First-principles data

ordered W0.5Mo0.5S0.5Te1.25Se0.25 (Cm) (+1.5% biaxial strain in the (001) plane) was studied in CHGNet 0.3.0+D3(BJ) (machine-learned potential), where its energy relative to the unstrained cell equals 3.519 meV/atom and its mean in-plane stress, positive in tension equals 1.651 GPa.
Within CHGNet 0.3.0 (machine-learned potential), MoMnFeZn (F-43m) (-4.5% biaxial strain in the (001) plane, other dimensions held) is found to have an energy relative to the unstrained cell of 62.11 meV/atom and a mean in-plane stress, positive in tension of -19.48 GPa.
La2NiO4 (I4/mmm) (+2% biaxial strain in the (001) plane, other dimensions held) was studied in MACE-MPA-0 (machine-learned potential), where its energy relative to the unstrained cell equals 10.14 meV/atom and its mean in-plane stress, positive in tension equals 5.646 GPa.
Ga1 S1 Se1 Tl1 (P3m1) (+2.25% uniaxial strain along [1-100]) was studied in r2SCAN+D3(BJ), where its energy relative to the unstrained cell equals 2.457 meV/atom and its uniaxial stress, positive in tension equals 1.387 GPa.